formula & symmetry & method & atomic volume [Å3/atom] \\
\hline
monoclinic TlBeCl₃ & C2/m, monoclinic & r2SCAN+rVV10 & 24.0 \\
MgRh5 & Cm & r2SCAN & 14.1 \\
orthorhombic Am₂O₂(CO₃) & Cmcm, orthorhombic & r2SCAN & 13.4 \\
trigonal YScUO₆ & P3̄1c, trigonal & r2SCAN & 13.9 \\
monoclinic NaMnO₄ & P2₁/c, monoclinic & r2SCAN & 14.0 \\
monoclinic Ag₄Te₂Se & C2/m, monoclinic & r2SCAN & 24.2 \\
Nb6CrRu5 & Cmmm & r2SCAN & 15.6 \\
Ba3Mg2Au4Ga2 & P-3m1 & r2SCAN & 28.2 \\